Simulation summary

cubic GaP by GFN1-xTB (tight binding) => energy difference ΔE with respect to the wurtzite phase -7.45 meV atom⁻¹
InN in F-43m by PET-OMat-S (machine-learned potential) => energy difference ΔE with respect to the wurtzite phase 5.49 meV atom⁻¹
rock-salt CdS in Fm-3m by r²SCAN+D3(BJ) => energy difference ΔE with respect to the wurtzite phase 48.09 meV atom⁻¹
NaCl-type WN by DFT-PBE (remark: doubtful: it includes the strain energy of another functional's geometry) => energy difference ΔE with respect to the wurtzite phase 403.3 meV atom⁻¹
ZnO in P4₂/mnm by PBEsol+U (remark: doubtful: it includes the strain energy of another functional's geometry) => energy difference ΔE with respect to the wurtzite phase 31.65 meV atom⁻¹
AlN in Fm-3m by AM05 => energy difference ΔE with respect to the wurtzite phase 59.78 meV atom⁻¹
zinc-blende CdTe in F-43m by DFT (LDA) (remark: doubtful: it includes the strain energy of another functional's geometry) => energy difference ΔE with respect to the wurtzite phase -4.32 meV atom⁻¹
GaN in P-6m2 by PET-OMAD-S (machine-learned potential) => energy difference ΔE with respect to the wurtzite phase 876.7 meV atom⁻¹
MgO in Fm-3m by DFT (LDA) (remark: doubtful: it includes the strain energy of another functional's geometry) => energy difference ΔE with respect to the wurtzite phase -140.4 meV atom⁻¹
theta-TaN in P-6m2 by PET-MAD-S 1.6 (machine-learned potential) => energy difference ΔE with respect to the wurtzite phase -416.2 meV atom⁻¹
cubic ZnS by DFT-r2SCAN => energy difference ΔE with respect to the wurtzite phase -2.54 meV atom⁻¹